Computed values

AMSET (on r2SCAN's bands) gives stannite Cu2ZnSiTe4 an electron mobility in the photodiode of 551.6 cm2/V·s and a hole mobility in the photodiode of 258.1 cm2/V·s.
AMSET (on r2SCAN's bands) gives OsSbSe (P21/c) an electron mobility in the photodiode of 18.5 cm2/V·s and a hole mobility in the photodiode of 47.1 cm2/V·s.
AMSET (on r2SCAN's bands) predicts that Pr2ThS5 (Pnma) has an electron mobility in the photodiode of 27.6 cm2/V·s and a hole mobility in the photodiode of 14.1 cm2/V·s.
AMSET (on HSE06's bands) gives orthorhombic ZrSnTe4 (zirconium tin telluride) (Cmc2_1) an electron mobility in the photodiode of 123.1 cm2/V·s and a hole mobility in the photodiode of 156.6 cm2/V·s.
AMSET (on r2SCAN's bands) gives trigonal SrGe4O9 (P321) an electron mobility in the photodiode of 28.5 cm2/V·s and a hole mobility in the photodiode of 0.8 cm2/V·s.
AMSET (on HSE06's bands) predicts that orthorhombic dicalcium silicide (wavelength: 850, thickness: 1500, diameter: 30, bias: 3, gap: G0W0, bands: hse06) has an electron mobility in the photodiode of 202.2 cm2/V·s and a hole mobility in the photodiode of 76.8 cm2/V·s.
AMSET (on r2SCAN's bands) predicts that cubic pyrochlore yttrium pyrogermanate (wavelength: 193, thickness: 2000, diameter: 50, bias: 3, gap: G0W0, bands: semilocal) has an electron mobility in the photodiode of 147.5 cm2/V·s and a hole mobility in the photodiode of 10.5 cm2/V·s.
AMSET (on r2SCAN's bands) predicts that monoclinic Sr2Ca(BO3)2 (C2/m) has an electron mobility in the photodiode of 17.5 cm2/V·s and a hole mobility in the photodiode of 3.4 cm2/V·s.
AMSET (on HSE06's bands) gives Te2Se (P63mc) an electron mobility in the photodiode of 253.4 cm2/V·s and a hole mobility in the photodiode of 85.6 cm2/V·s.
AMSET (on r2SCAN's bands) gives Ca2AlO3Br (P4/nmm) (wavelength: 150, thickness: 2000, diameter: 50, bias: 3, gap: HSE06, bands: semilocal) an electron mobility in the photodiode of 13.2 cm2/V·s and a hole mobility in the photodiode of 10.1 cm2/V·s.
AMSET (on r2SCAN's bands) predicts that tetragonal Zn3BeS4 (zinc beryllium sulfide) (I-42m) (wavelength: 355, thickness: 2000, diameter: 50, bias: 3, gap: HSE06, bands: semilocal) has an electron mobility in the photodiode of 240.3 cm2/V·s and a hole mobility in the photodiode of 37.1 cm2/V·s.
AMSET (on r2SCAN's bands) predicts that orthorhombic BiSbS3 (Pnma) (wavelength: 520, thickness: 2000, diameter: 20, bias: 3, gap: HSE06, bands: semilocal) has an electron mobility in the photodiode of 47.5 cm2/V·s and a hole mobility in the photodiode of 6.6 cm2/V·s.
AMSET (on r2SCAN's bands) predicts that hexagonal rubidium disulfide (P-62m) has an electron mobility in the photodiode of 11.3 cm2/V·s and a hole mobility in the photodiode of 0.7 cm2/V·s.
AMSET (on r2SCAN's bands) gives rhombohedral Sr3Sb2Te2S4 (R-3m) an electron mobility in the photodiode of 63.1 cm2/V·s and a hole mobility in the photodiode of 4.4 cm2/V·s.
AMSET (on HSE06's bands) predicts that PbHfS3 (Pnma) (wavelength: 355, thickness: 2000, diameter: 80, bias: 5, gap: HSE06, bands: hse06) has an electron mobility in the photodiode of 22.5 cm2/V·s and a hole mobility in the photodiode of 20.1 cm2/V·s.
AMSET (on HSE06's bands) predicts that triclinic PdTeI2 (P-1) has an electron mobility in the photodiode of 48.9 cm2/V·s and a hole mobility in the photodiode of 19.4 cm2/V·s.
AMSET (on HSE06's bands) predicts that orthorhombic BaYAgSe3 (barium yttrium silver selenide) (Cmcm) has an electron mobility in the photodiode of 19.1 cm2/V·s and a hole mobility in the photodiode of 21.9 cm2/V·s.
AMSET (on r2SCAN's bands) gives cubic ordered Mg0.75Zn0.25S (P-43m) an electron mobility in the photodiode of 161.9 cm2/V·s and a hole mobility in the photodiode of 12.1 cm2/V·s.
AMSET (on r2SCAN's bands) gives orthorhombic Ca5PN5 (Pbcm) (wavelength: 280, thickness: 2000, diameter: 50, bias: 3, gap: HSE06, bands: semilocal) an electron mobility in the photodiode of 29.9 cm2/V·s and a hole mobility in the photodiode of 2.0 cm2/V·s.
AMSET (on r2SCAN's bands) predicts that orthorhombic rubidium pentasulfide (P2_12_12_1) has an electron mobility in the photodiode of 2.2 cm2/V·s and a hole mobility in the photodiode of 0.4 cm2/V·s.
AMSET (on r2SCAN's bands) gives rhombohedral TlLaS2 (thallium lanthanum sulfide) (R-3m) an electron mobility in the photodiode of 4.2 cm2/V·s and a hole mobility in the photodiode of 29.2 cm2/V·s.
AMSET (on r2SCAN's bands) gives orthorhombic cesium telluride (Pnma) an electron mobility in the photodiode of 19.6 cm2/V·s and a hole mobility in the photodiode of 1.8 cm2/V·s.
AMSET (on r2SCAN's bands) gives orthorhombic BaYCuTe3 (barium yttrium copper telluride) (Cmcm) an electron mobility in the photodiode of 30.3 cm2/V·s and a hole mobility in the photodiode of 42.1 cm2/V·s.
AMSET (on HSE06's bands) gives trigonal InSiTe3 (P-31m) an electron mobility in the photodiode of 96.1 cm2/V·s and a hole mobility in the photodiode of 146.8 cm2/V·s.
AMSET (on r2SCAN's bands) gives orthorhombic antimony selenobromide (Pnma) an electron mobility in the photodiode of 22.9 cm2/V·s and a hole mobility in the photodiode of 10.8 cm2/V·s.
AMSET (on r2SCAN's bands) gives monoclinic Na3BiO4 (sodium bismuth oxide) (P2/c) an electron mobility in the photodiode of 42.4 cm2/V·s and a hole mobility in the photodiode of 1.0 cm2/V·s.
AMSET (on r2SCAN's bands) predicts that melilite-type Sr2ZnGe2OS6 has an electron mobility in the photodiode of 73.7 cm2/V·s and a hole mobility in the photodiode of 4.1 cm2/V·s.
AMSET (on r2SCAN's bands) predicts that monoclinic Sr3La4O9 (strontium lanthanum oxide) (Cc) (remark: without piezoelectric scattering) has an electron mobility in the photodiode of 3.6 cm2/V·s and a hole mobility in the photodiode of 2.5 cm2/V·s.
AMSET (on HSE06's bands) predicts that BaGe2P2 (P42mc) has an electron mobility in the photodiode of 108.7 cm2/V·s and a hole mobility in the photodiode of 104.0 cm2/V·s.
AMSET (on r2SCAN's bands) gives cubic mercury indium sulfide (Fd-3m) an electron mobility in the photodiode of 392.9 cm2/V·s and a hole mobility in the photodiode of 9.3 cm2/V·s.
AMSET (on r2SCAN's bands) predicts that orthorhombic Ca4SbBr5 (Cmmm) (wavelength: 355, thickness: 2000, diameter: 80, bias: 5, gap: HSE06, bands: semilocal) has an electron mobility in the photodiode of 14.2 cm2/V·s and a hole mobility in the photodiode of 10.5 cm2/V·s.
AMSET (on r2SCAN's bands) gives tetragonal Hf3GeO8 (I-42m) an electron mobility in the photodiode of 8.1 cm2/V·s and a hole mobility in the photodiode of 3.4 cm2/V·s.